Computed values

Q: What does scalar-relativistic CCSD(T) give for an isolated pair of neutral Si and V atoms (lowest electronic state found, relative to the separate atoms) (remark: not checked against measurements)?
A: The interaction energy ΔE_int at 0.15 Å is 11083.5 eV, the interaction energy ΔE_int at 0.2 Å is 6337.7 eV, the interaction energy ΔE_int at 0.25 Å is 4024.6 eV, the interaction energy ΔE_int at 0.3 Å is 2739.8 eV, the interaction energy ΔE_int at 0.35 Å is 1863.9 eV and the interaction energy ΔE_int at 0.4 Å is 1302.1 eV.

Task: estimate the scalar-relativistic MP2 result for a two-atom system of uncharged Br and Ru in free space (lowest electronic state found, relative to the separated-atom limit) (remark: not checked against measurements).
Answer: interaction energy ΔE_int at 0.45 Å 3226.0 eV, interaction energy ΔE_int at 0.5 Å 2294.3 eV, interaction energy ΔE_int at 0.6 Å 1238.7 eV, interaction energy ΔE_int at 0.7 Å 730.3 eV, interaction energy ΔE_int at 0.8 Å 452.8 eV and interaction energy ΔE_int at 0.9 Å 285.1 eV

Task: estimate the scalar-relativistic PBE0 result for an isolated pair of neutral V and Cu atoms (lowest electronic state found, relative to the separate atoms) (remark: not checked against measurements).
Answer: interaction energy ΔE_int at 0.5 Å 1130.4 eV, interaction energy ΔE_int at 0.6 Å 583.9 eV, interaction energy ΔE_int at 0.7 Å 325.4 eV, interaction energy ΔE_int at 0.8 Å 192.9 eV, interaction energy ΔE_int at 0.9 Å 118.0 eV and interaction energy ΔE_int at 1 Å 72.65 eV

Task: estimate the scalar-relativistic MP2 result for an isolated pair of neutral F and Mn atoms (lowest electronic state found, relative to the separate atoms) (remark: not checked against measurements).
Answer: interaction energy ΔE_int at 0.9 Å 48.25 eV, interaction energy ΔE_int at 1 Å 29.26 eV, interaction energy ΔE_int at 1.1 Å 16.84 eV, interaction energy ΔE_int at 1.2 Å 8.102 eV, interaction energy ΔE_int at 1.3 Å 2.753 eV and interaction energy ΔE_int at 1.4 Å -0.488 eV

Task: estimate the scalar-relativistic MP2 result for a two-atom system of uncharged Be and Mg in free space (lowest electronic state found, relative to the separated-atom limit) (remark: not checked against measurements).
Answer: interaction energy ΔE_int at 2.2 Å 0.996 eV

Q: What does scalar-relativistic CCSD(T) give for a two-atom system of uncharged Ti and Pb in free space (lowest electronic state found, relative to the separated-atom limit) (remark: not checked against measurements)?
A: The interaction energy ΔE_int at 0.45 Å is 3284.0 eV, the interaction energy ΔE_int at 0.5 Å is 2395.1 eV, the interaction energy ΔE_int at 0.6 Å is 1341.0 eV, the interaction energy ΔE_int at 0.7 Å is 772.5 eV, the interaction energy ΔE_int at 0.8 Å is 465.8 eV and the interaction energy ΔE_int at 0.9 Å is 293.9 eV.

Task: estimate the scalar-relativistic LDA result for an isolated pair of neutral Ir and Pt atoms (lowest electronic state found, relative to the separate atoms) (remark: not checked against measurements; lacks spin-orbit coupling, which matters here).
Answer: interaction energy ΔE_int at 1.8 Å -0.144 eV, interaction energy ΔE_int at 2 Å -4.314 eV and interaction energy ΔE_int at 2.2 Å -5.300 eV

Task: estimate the scalar-relativistic LDA result for a two-atom system of uncharged Rh and Re in free space (lowest electronic state found, relative to the separated-atom limit) (remark: not checked against measurements).
Answer: interaction energy ΔE_int at 0.4 Å 7604.1 eV, interaction energy ΔE_int at 0.45 Å 5265.6 eV, interaction energy ΔE_int at 0.5 Å 3715.2 eV, interaction energy ΔE_int at 0.6 Å 1994.6 eV, interaction energy ΔE_int at 0.7 Å 1137.4 eV and interaction energy ΔE_int at 0.8 Å 659.1 eV

Q: What does scalar-relativistic Hartree-Fock give for an isolated pair of neutral Ni and Ge atoms (lowest electronic state found, relative to the separate atoms) (remark: not checked against measurements)?
A: The interaction energy ΔE_int at 0.6 Å is 776.2 eV, the interaction energy ΔE_int at 0.7 Å is 456.5 eV, the interaction energy ΔE_int at 0.8 Å is 272.0 eV, the interaction energy ΔE_int at 0.9 Å is 165.4 eV, the interaction energy ΔE_int at 1 Å is 99.62 eV and the interaction energy ΔE_int at 1.1 Å is 61.58 eV.

Q: What does scalar-relativistic ωB97M-V give for an isolated pair of neutral Fe and Zr atoms (lowest electronic state found, relative to the separate atoms) (remark: not checked against measurements)?
A: The interaction energy ΔE_int at 0.6 Å is 945.7 eV, the interaction energy ΔE_int at 0.7 Å is 526.8 eV, the interaction energy ΔE_int at 0.8 Å is 289.6 eV, the interaction energy ΔE_int at 0.9 Å is 163.6 eV, the interaction energy ΔE_int at 1 Å is 94.28 eV and the interaction energy ΔE_int at 1.1 Å is 54.34 eV.

Q: What does scalar-relativistic r²SCAN give for a two-atom system of uncharged Be and Sb in free space (lowest electronic state found, relative to the separated-atom limit) (remark: not checked against measurements)?
A: The interaction energy ΔE_int at 0.4 Å is 832.6 eV, the interaction energy ΔE_int at 0.45 Å is 619.2 eV, the interaction energy ΔE_int at 0.5 Å is 472.1 eV, the interaction energy ΔE_int at 0.6 Å is 280.1 eV, the interaction energy ΔE_int at 0.7 Å is 168.5 eV and the interaction energy ΔE_int at 0.8 Å is 104.1 eV.

Task: estimate the scalar-relativistic MP2 result for an isolated pair of neutral Ca and Re atoms (lowest electronic state found, relative to the separate atoms) (remark: not checked against measurements).
Answer: interaction energy ΔE_int at 0.7 Å 636.6 eV, interaction energy ΔE_int at 0.8 Å 376.8 eV and interaction energy ΔE_int at 0.9 Å 227.9 eV

Task: estimate the scalar-relativistic MP2 result for a two-atom system of uncharged P and Ar in free space (lowest electronic state found, relative to the separated-atom limit) (remark: not checked against measurements).
Answer: interaction energy ΔE_int at 1 Å 82.99 eV, interaction energy ΔE_int at 1.1 Å 54.27 eV, interaction energy ΔE_int at 1.2 Å 35.45 eV, interaction energy ΔE_int at 1.3 Å 23.37 eV, interaction energy ΔE_int at 1.4 Å 15.65 eV and interaction energy ΔE_int at 1.5 Å 10.73 eV

Task: estimate the scalar-relativistic CCSD(T) result for a two-atom system of uncharged H and Ag in free space (lowest electronic state found, relative to the separated-atom limit) (remark: not checked against measurements).
Answer: interaction energy ΔE_int at 1.2 Å -0.464 eV and interaction energy ΔE_int at 1.3 Å -1.499 eV

Q: What does scalar-relativistic Hartree-Fock give for an isolated pair of neutral Ga and Sn atoms (lowest electronic state found, relative to the separate atoms) (remark: not checked against measurements)?
A: The interaction energy ΔE_int at 1.3 Å is 45.59 eV, the interaction energy ΔE_int at 1.4 Å is 30.18 eV, the interaction energy ΔE_int at 1.5 Å is 20.20 eV, the interaction energy ΔE_int at 1.6 Å is 13.59 eV, the interaction energy ΔE_int at 1.8 Å is 6.066 eV and the interaction energy ΔE_int at 2 Å is 2.000 eV.

Q: What does scalar-relativistic PBE0 give for a two-atom system of uncharged Fe and Bi in free space (lowest electronic state found, relative to the separated-atom limit) (remark: not checked against measurements; lacks spin-orbit coupling, which matters here)?
A: The interaction energy ΔE_int at 1 Å is 196.5 eV, the interaction energy ΔE_int at 1.1 Å is 127.9 eV, the interaction energy ΔE_int at 1.2 Å is 83.26 eV, the interaction energy ΔE_int at 1.3 Å is 54.76 eV, the interaction energy ΔE_int at 1.4 Å is 35.80 eV and the interaction energy ΔE_int at 1.5 Å is 23.27 eV.